Simulation summary

Fe2CoNi2 (#107)
functional: MACE-MPA-0 (machine-learned potential)
elastic tensor component C44: 119.4 GPa

TiO2 (#154)
functional: MS2
computed band gap: 3.78 eV
experiment: TiO2 (phase not stated): band gap 3.05 eV (at T above 800 K)

Cd2GeSiN4 (Pc), on the lattice of Cd2SnSiN4
functional: GGA-PBE
m_e*: 0.15 m_0

ordered In0.6Al0.4As (#8), under biaxial strain of +3% in the (100) plane, other dimensions fixed
functional: MACE-MPA-0+D3(BJ) (machine-learned potential)
elastic strain energy: 20.84 meV/atom
average of the two in-plane principal stresses (tension taken as positive): 3.992 GPa

InP, -1.5% uniaxial strain parallel to [110]
functional: Vashishta (force field)
softest optical mode frequency at q = 0 (negative if unstable): 323.0 1/cm

InB2N3, 2D form, +1.5% in-plane uniaxial strain perpendicular to the shortest lattice vector
functional: LDA
electron affinity (EA): 2.24 eV

HfWN2 (#174), biaxial ε_∥ = +1.6%, (0001) plane
functional: SevenNet-l3i5 (machine-learned potential)
volume per atom: 12.0 Å³/atom

Ga5AlAs6 (#156)
functional: HSE06
computed E_g^dir: 1.517 eV